Task: estimate the r²SCAN result for Hf_Al in aluminum antimonide (q = +1).
Answer: on-site force constant of Hf (in any direction) 11.2 eV/Å²